Ga2Al2AsSb3 in P3m1, -1% equibiaxial strain in (11-20) by r²SCAN (remark: without LO-TO splitting) → maximum zone-center phonon frequency (no LO-TO splitting) 341 cm⁻¹
Na2H2Cl3F in Pm by r²SCAN → average distance from F to the nearest atom 0.997 Å, average distance from Cl to the nearest atom 1.643 Å
Ti6HfSiC4 in P-6m2 by HSE (remark: without LO-TO splitting) → maximum zone-center phonon frequency (no LO-TO splitting) 685 cm⁻¹
Nb4GeSiN2 in P-6m2 by SCAN → theoretical electronic band gap 0.0 eV
MgY3C in Pm-3m, +3% [110] uniaxial strain by HSE → theoretical electronic band gap 0.0 eV
In2PSb in Pmc21 by r²SCAN → ΔEf -0.3 eV atom⁻¹
Na2AlI3 in Immm by HSE → theoretical electronic band gap 2.4 eV
ZrPtCu2 in P4/mmm by GGA-PBEsol → theoretical electronic band gap 0.0 eV